First-principles data

At the DFT-r2SCAN level, tetragonal OSmSn [P4/nmm] shows a calculated bandgap of 0.00 eV.